DFT-r2SCAN run on amorphous ternary oxide containing indium and zinc in a mole ratio of 5 to 1, O atom (bonded to 4 In; 2.99 Å from the defect) (the lower in shift of 2 such) at an O vacancy with one H 2.8 Å away (charge -1; as H on metal; the missing O was bonded to 2 In and 1 Zn; the metals nearest to the vacant site are In at 1.8 Å, Zn at 1.9 Å, In at 2.5 Å, Zn at 2.7 Å and In at 3.6 Å) (remark: not checked against measurements; a learned potential made the glass; it may ionize in a larger cell; metals trap two of the electrons, and in HSE06 such forms are almost never as stable as charge +1; without the cell's charged background, about 0.2 eV higher per unit of positive charge; with the core hole its sign may differ) finished: O 1s binding energy shift in the initial-state approximation, relative to the O mean in the pristine film = -0.28 eV, O 1s binding energy shift without final-state effects, relative to the same atom in the absence of the defect = -0.02 eV
r2SCAN+rVV10 run on free-standing (0001) La2O3 slab (hexagonal, P-3m1) comprising 4 cation layers, indexed on a 3.9 × 3.9 × 6.1 Å cell, 2×2 supercell, 3 O per face each replaced by 2 F, per 53 Å² cell (remark: not checked against measurements; the film left that phase as it relaxed, and what it became depends on the search; the phase may yet survive in DFT) finished: mean cation–F bond length for 3-coordinate F at the surface = 2.57 Å, mean Bader charge q_B of μ_3-F at the surface = -0.83 e, mean cation–O bond length for 3-coordinate O at the surface = 2.31 Å, mean Bader charge q_B of μ_3-O at the surface = -1.31 e, mean cation–O bond length for 4-coordinate O at the surface = 2.39 Å, mean Bader charge q_B of μ_4-O at the surface = -1.34 e
harmonic transition-state theory on optB88-vdW//rev-vdW-DF2 run on the reaction Ru(C2H4)F4* → RuF4* + C2H4* on Al/Ru-terminated RuAl(110) (remark: the same calculation in rev-vdW-DF2 missed its lab check on barriers; only an estimate, as no saddle converged) finished: log10 of the forward rate constant in s⁻¹ at 200 °C = 7.3, log10 of the forward rate constant in s⁻¹ at 300 °C = 8.4, log10 of the forward rate constant in s⁻¹ at 400 °C = 9.2, log10 of the backward rate constant in site⁻¹ s⁻¹ at 300 °C and unit coverages = 5.1
ωB97X-D3(BJ) run on gas-phase protolysis MnCp2 + CH3C(O)OH → Mn(CH3C(O)O)Cp + CpH (remark: a ground state's spin is unsure) finished: length of the reacting Mn–C bond in the first reactant = 2.39 Å, Mn–C Mayer bond order in the first reactant (reacting bond) = 1.41, Hirshfeld partial charge on the Mn atom of the first reactant = 0.37 e
transition-state theory on HSE06-D3(BJ)//r2SCAN+rVV10 run on Ge(111), with one H on each top Ge atom, etch step I2(g) → I (on its neighbour I) + I (on the site's own Ge), with the surface's Ge-I parted (the first reaction of I2 near the Ge-Ge back bond of (*Ge)GeI3; once the site has reacted with 2 HI), 1.25 nm² cell (remark: r2SCAN+rVV10 missed its lab check on barriers; another bond may react more easily) finished: log10 of the rate per empty site in s⁻¹ for gas-phase reactant at 1 Torr crossing the barrier at 250 °C = 0.2, log10 of the rate per empty site in s⁻¹ for gas-phase reactant at 1 Torr crossing the barrier at 600 °C = 1.3, log10 of the rate coefficient in s⁻¹ for crossing the activation barrier from the adsorbed state, 25 °C = -4.4, log10 of the rate coefficient in s⁻¹ for crossing the activation barrier from the adsorbed state, 250 °C = 3.0, log10 of the rate coefficient in s⁻¹ for crossing the activation barrier from the adsorbed state, 600 °C = 7.0
G0W0@ωB97X-D3(BJ)//ωB97X-D3(BJ) run on gaseous WCp2H, name: bis(cyclopentadienyl)hydridotungsten (remark: not checked against measurements) finished: binding energy of occupied level 13 counted down from the HOMO, degenerate levels counted once = 17.5 eV, binding energy of occupied level 14 counted down from the HOMO, degenerate levels counted once = 18.0 eV, binding energy of occupied level 15 counted down from the HOMO, degenerate levels counted once = 22.5 eV, binding energy of occupied level 16 counted down from the HOMO, degenerate levels counted once = 26.8 eV, binding energy of occupied level 17 counted down from the HOMO, degenerate levels counted once = 27.2 eV
DFT-r2SCAN run on interstitial O in amorphous InGaZnO4 of low density (5.24 g/cm³), at a site where it rests at charge 0 as a peroxide ion, with O bonded to Ga at 1.93 Å, Zn at 2.25 Å, In at 2.48 Å, and O bonded to Zn at 2.11 Å, In at 2.15 Å, Zn at 2.38 Å (remark: a learned potential made the glass; not checked against measurements, and a related check on crystals missed; the RPA puts such levels lower in energy; one site in one model; includes a lasting rearrangement of the glass) finished: transition level (0/-2) below E_c = 1.07 eV
ωB97M-V/C-PCM//B3LYP-D4 run on aqueous oxidation of the Si-Ge bond in SiH(GeH3)(OH)-GeH3, a cluster model of SiGe, by peracetic acid with HF, multi-step oxidation pathway, 3 extra explicit waters, 1 mol L⁻¹ pre-associated etchant (remark: this method missed its lab check; the change with temperature is unreliable; ωB97M-V's barriers for Ge and SiGe are far above those from measured etch rates) finished: log10 of the reaction rate per bond in 1/s from the Eyring equation at 80 °C with the preassociated etchant complex at 1 M = -1.0
r2SCAN+rVV10 run on zinc-blende ZnS(110), with one H2S for each top Zn, a third of them split into SH and H, band of the S-H stretch of weakly hydrogen-bonded SH2 bonded to Zn (the higher in wavenumber of 2 such; one mode per cell) at the reacting site before the step S-H* + MoO2Cl2 → S-MoO2Cl* + HCl, 1.2 nm² cell (remark: rough for a hydrogen-bonded group) finished: band position with Morse anharmonic correction = 2233 cm⁻¹
rev-vdW-DF2 run on clean aluminum (111) surface, ordered monolayer of the alkyne C10H18 (R-C≡CH → RCC* + ½ H2, R = octyl), packing density 3.63 molecules/nm², 1 per supercell (remark: this kind of calculation missed its lab check; such tilts were far too large) finished: chain tilt with respect to the substrate normal = 50 degrees
TASK run on H-decorated V_O near the interface between Al2O3 and cation-terminated In0.5Ga0.5As(001), d = 0.1 Å into In0.5Ga0.5As, measured from interface 1 (Al2O3 on the upper, cation-terminated (001) face of In0.5Ga0.5As) (remark: one site in one model; one charge is only metastable; the passivant doesn't stay bonded at the defect; the same calculation in HSE06 missed its lab check) finished: energy of the +1/0 transition level relative to the valence-band edge of In0.5Ga0.5As = 1.19 eV, energy of the +1/-1 transition level relative to the valence-band edge of In0.5Ga0.5As = 1.14 eV, energy of the 0/-1 transition level relative to the valence-band edge of In0.5Ga0.5As = 1.08 eV
B3LYP-D4/C-PCM run on the aqueous cleavage of the Si-Si bond of Si(OH)3-Si(SiH3)3 (a cluster model of silicon) by water, 3 further explicit waters, in pure water, associative path (remark: this method missed its lab check) finished: Gibbs free energy increase at 25 °C between the two points that define the ωB97M-V barrier = 84.5 kJ mol⁻¹
harmonic transition-state theory on rev-vdW-DF2 run on dissociation of adsorbed Hf(NH3)F2 into adsorbed Hf(NH3)F and F on the Hf/N-terminated HfN(100) surface (remark: this method missed its lab check on barriers) finished: log10 of the forward rate constant in s⁻¹ at 200 °C = -2.2, log10 of the forward rate constant in s⁻¹ at 300 °C = 0.2, log10 of the forward rate constant in s⁻¹ at 400 °C = 1.8, log10 of the backward rate constant in site⁻¹ s⁻¹ at 300 °C and unit coverages = 8.4
r2SCAN molecular dynamics run on Si(100)-(2×1), with one OH and one H on each dimer, and every OH on the same side of the row, then modified (OH replaced by F: 3.4 per nm²), recoil ejection of SiF from the surface, kick along the outward normal to the group SiF as a whole, which has 3 Si-Si bonds to the surface and whose Si lies 1.51 Å below the highest atom, 1.18 nm² cell at 0 K, one trajectory after a recoil of 8.666 eV finished: restoring force on the SiF group at t = 8.8 fs = 3.46 eV/Å, restoring force on the SiF group at t = 19.3 fs = 4.62 eV/Å, restoring force on the SiF group at t = 29.8 fs = 2.79 eV/Å, restoring force on the SiF group at t = 44.8 fs = 1.27 eV/Å, restoring force on the SiF group at t = 61.3 fs = 1.14 eV/Å, restoring force on the SiF group at t = 79.3 fs = 1.05 eV/Å
r2SCAN-D4/SMD//B3LYP-D4 run on cleavage of the silicon–bromine bond by aqueous F⁻ on a halogen-etched silicon surface modeled as a Si(SiH3)3–Br cluster, no further explicit waters, etchant at 1 mol/L, direct path with no adduct (remark: this method missed its lab check; no saddle was found, so a constrained structure stands in for it; with so few waters the separated reactants lie too high, so the etchant seems too reactive) finished: activation free energy with respect to the isolated reactants at 25 °C (Si–F formation with Si–Br scission) = 17.4 kJ mol⁻¹
rev-vdW-DF2 run on loss of one Cl atom from adsorbed SiCl2I2 to the surface, forming SiClI2* and Cl*, on Si-terminated Mo5Si3(110) (remark: DFT didn't follow the whole path) finished: length of the breaking Cl-Si bond in the transition state = 2.07 Å, imaginary frequency of the transition state (magnitude, rigid slab) = 19 cm⁻¹, Q_ads^TS (Bader, net) = -0.18 e, ΔZPE‡ (forward) = -0.01 eV
ωB97X-D3(BJ) run on gaseous TiCl3(dmp)⁺, doublet, cation of: trichloro(3-dimethylaminopropyl)titanium (remark: the ion is at best metastable) finished: Ti–Cl distance (center to ligand) = 2.148 Å, Ti–C distance (center to ligand) = 2.758 Å, titanium–nitrogen distance = 2.116 Å, smallest angle between Ti–C and Ti–Cl bonds at the same Ti atom = 78 degrees, maximum C–Ti–Cl valence angle = 173 degrees, C–Ti–N interatomic angle = 76 degrees
RPBE//rev-vdW-DF2 run on the reaction N2H4* → 2 NH2* on Mo(110) precovered with 1.8 CH2CHCHCH2 per nm², 1.12 nm² cell (remark: the layer has a lower arrangement that the search missed; any barrier to entering the layer is left out) finished: apparent activation energy relative to the gas-phase reactant = -0.25 eV
r2SCAN+rVV10 run on Y-alloyed layered hexagonal AlN (buckling fixed at zero) with an overall Y cation fraction of 25% and doped and undoped layers alternating along the c axis, Al36Y12N48 cell at its equilibrium lattice parameters (remark: not checked against measurements) finished: energy above the wurtzite phase = 201.7 meV per formula unit
ωB97M-V/SMD//B3LYP-D4 with 12 explicit outer waters run on formation of [Au(CH2N5)2]⁻ from [Au(CH2N5)(H2O)] and CH2N5⁻ in aqueous solution with release of H2O, ligand, in any protonation state: 5-aminotetrazolate (remark: this method missed its lab check; the method's mean absolute error on like measurements is 2.5 log units) finished: common logarithm of the equilibrium binding constant at 25 °C = 7.9, standard reaction free energy ΔG° at 25 °C = -45.2 kJ mol⁻¹
DFT-HSE06 run on orthorhombic silicon carbodiimide nitride (No. 41), interstitial Cu (Cu_i), each chemical potential set to the energy per atom of the pure element (remark: a lower state may be missing; not checked against measurements) finished: formation energy (charge -3, Fermi level at VBM) = 16.13 eV
DFT-PBEsol run on CuI (F-43m), in shear on (111) along [-1-12], other stresses relaxed (remark: the same calculation in r2SCAN missed its lab check) finished: ideal shear strength (first maximum of the true stress) = 4.66 GPa
LC-ωPBE-D3(BJ)/SMD//B3LYP-D4 run on aqueous reaction of the HF2⁻ ion with Hf(OSiH3)2(OH)–OSiH3 (a molecular model of hafnium silicate) to cleave the Hf–O linkage, extra explicit waters: 3, etchant: 1 M, path: new group binds to the metal first (remark: this method missed its lab check; includes the metal's uptake of water; the metal may hold too few waters; forms with a further bridge, which can be much lower, were left out) finished: Gibbs free energy of the third intermediate (bond intact, new non-water ligand on the metal) relative to the separated reactants at 25 °C = -84.1 kJ mol⁻¹, ΔG(isolated reactants → Hf–O cleavage TS4) at 25 °C = -43.8 kJ mol⁻¹, G_rel of the product complex (25 °C, reference: infinitely separated reactants) = -88.4 kJ mol⁻¹
DD-r2SCAN + one-dimensional multiphonon theory with HSE06 coupling run on HZO (No. 7), S dopant on an O site (S_O), at an O site coordinated by 2 Hf and 1 Zr (mean distance 2.11 Å), magnetic moment 0 μB in charge state +2 and 1 μB in charge state +1, metastable configuration in charge state +1 (remark: a lower electronic state was found; one charge is never the lowest (negative U); the carrier changes its orbital on the way; one vibration describes it poorly; the host also self-traps holes; such values missed their lab check badly, and real capture can be far faster) finished: hole trapping cross-section at 300 K, direct multiphonon mechanism, trap charge +1 before capture = 1.1e-16 cm²
DD-RSH-CAM run on rhombohedral Bi3SbTe6 (No. 166), interstitial H (H_i), ordered phase of the alloy finished: d_NN(H–Te) at q = +1 = 1.75 Å, d_NN(H–Sb) at q = -1 = 1.72 Å
ωB97M-V/C-PCM//B3LYP-D4 run on cleavage of the Si–Ge bond by aqueous F⁻ in the SiF3-Ge(SiH3)3 cluster model of SiGe, explicit solvation by 3 further H2O, 1 mol dm⁻³ etchant, by an associative mechanism (remark: this method missed its lab check; rough, as its top isn't a saddle; ωB97M-V's barriers for Ge and SiGe are far above those from measured etch rates) finished: ΔG‡(25 °C, largest rise from reactants or any earlier minimum) = 36.2 kJ mol⁻¹, log₁₀(k_TST/s⁻¹) per bond (25 °C, [etchant] = 1 M) = 6.5
DFT-r2SCAN run on 2H-WS2 (P63/mmc), C on S's site next to a vacancy of S, 2H polytype, at the measured lattice, charge -1, Cs but nearly C3v symmetry, local vibrational mode: the 3rd highest of 3 finished: fraction of the mode's kinetic energy localized on the defect's C atom = 0.87, greater of the fractional contributions to the mode kinetic energy from the 2 W neighbours 1.97 Å away from the C of the defect = 0.04, lesser of the fractional contributions to the mode kinetic energy from the 2 W neighbours 1.97 Å away from the C of the defect = 0.04, squared amplitude of the normalized mass-weighted eigenvector on a W atom 1.96 Å from the defect C = 0.03, angle of the mode eigenvector to the crystallographic c axis at the defect's carbon atom = 3 degrees
harmonic transition-state theory on rev-vdW-DF2 run on elementary step H2O* → OH* + H* on RhAl(110) (Al/Rh termination, AlCl precoverage 3.0 nm⁻²), slab area 1.01 × 10⁻¹⁴ cm² per cell (remark: this method missed its lab check on clean surfaces' barriers; the search may have missed a lower arrangement of the layer) finished: log10 of the forward rate constant in s⁻¹ at 200 °C = 7.1, log10 of the forward rate constant in s⁻¹ at 300 °C = 8.1, log10 of the forward rate constant in s⁻¹ at 400 °C = 8.8, log10 of the backward rate constant in site⁻¹ s⁻¹ at 300 °C and unit coverages = 3.7
r2SCAN+rVV10 run on bare W(110) surface, surface W atom (bonded to 10 W, and to Cl of the adsorbate; level with the adsorbate-free surface's top heavy atom; one of 2 alike) beside the adsorbed product of the step TiCl4 → TiCl3* + Cl*, at a coverage of 0.88/nm² (remark: the product may have lower forms) finished: shortest W-W bond distance = 2.69 Å, largest bond length d(W–W) = 3.17 Å, surface–adsorbate W–Cl bond length = 2.57 Å
G0W0@ωB97X-D3(BJ)//ωB97X-D3(BJ) run on gaseous RuCl(CO), name: carbonylchlororuthenium (remark: not checked against measurements; a ground state's spin is unsure) finished: binding energy of occupied level 1 counted down from the HOMO, degenerate levels counted once = 9.3 eV, binding energy of occupied level 2 counted down from the HOMO, degenerate levels counted once = 9.8 eV, binding energy of occupied level 3 counted down from the HOMO, degenerate levels counted once = 9.9 eV, binding energy of occupied level 4 counted down from the HOMO, degenerate levels counted once = 11.2 eV, binding energy of occupied level 5 counted down from the HOMO, degenerate levels counted once = 11.4 eV, binding energy of occupied level 6 counted down from the HOMO, degenerate levels counted once = 11.8 eV
LAK on r2SCAN geometries run on amorphous ternary oxide containing gallium and zinc in a mole ratio of 5 to 1, Ga atom (with a share of the trapped electrons; neighbours O at 1.87, 1.97 and 2.02 Å; nearest metal Ga at 2.54 Å; 1.78 Å from the defect) at an O vacancy holding one H (charge -1; as H on metal; the missing O was bonded to 2 Ga and 1 Zn; nearest metals Ga at 1.4 Å, Ga at 1.8 Å, Zn at 2.8 Å, Ga at 3.2 Å and Ga at 3.3 Å) (remark: such values missed their lab check; a learned potential made the glass; metals trap two of the electrons; the sign means little, as η is near 1) finished: ⁷¹Ga quadrupole coupling constant (C_Q) = -25.6 MHz, η (EFG) = 0.85
DFT-r2SCAN run on amorphous 2:1:1 indium-gallium-zinc oxide, In atom (bonded to 5 O; 2.97 Å from the defect) at an O vacancy with one H 2.2 Å away (charge -1; as H on metal; the missing O was bonded to 1 In and 2 Ga; the metals nearest to the vacant site are Ga at 1.0 Å, Ga at 1.8 Å, In at 2.7 Å, In at 3.0 Å and Zn at 3.4 Å) (remark: such values missed their lab check, which had only other elements; a learned potential made the glass; metals trap two of the electrons, and in HSE06 such forms are almost never as stable as charge +1) finished: ¹¹⁵In quadrupole coupling C_Q (eQV_zz/h) = 181 MHz, η (EFG) = 0.75